Simulation summary

Within DFT-HSE06, Ni_Ti (6-fold site) in Ti4AlN3 MAX phase (12.5% Ni substitution) is found to have a computed gap between the highest occupied and lowest unoccupied levels of 0.000 eV.
Fe7Ni (No. 166) was studied in DFT-PBEsol, where its density of states within about 0.4 eV of the Fermi energy equals 1.070 states/eV per atom, its spin polarization near the Fermi level equals -8.49 % and its largest local spin magnetic moment μ_spin equals 2.524 μ_B.
A (100)-oriented surface of SrRh2Al2 (No. 129) (4.3 Å thick) was studied in DFT-r2SCAN, where its work function φ equals 2.64 eV.
Within HISS, a (11-20)-oriented surface of ordered Rb0.5Na0.5PbAs (No. 156) (4.3 Å thick) is found to have a computed min. direct gap of 1.454 eV.
Within r2SCAN+D3(BJ), ordered K0.5Na1.5O (No. 74) (remark: doubtful: it includes the strain energy of another functional's geometry) is found to have a formation energy of -1.30 eV per atom.
Within DFT-PBEsol, Sn_In in SrPtIn (No. 157) (1/9 substitution) is found to have a density of states within about 0.4 eV of the Fermi energy of 0.497 states/eV per atom.
Within DFT-HSE06, a (100)-oriented surface of RbSrSb (No. 129) (8.4 Å thick) is found to have a valence band maximum below the vacuum level of 3.54 eV.
MgNbRuAl (No. 216) was studied in HISS, where its computed min. direct gap equals 1.744 eV.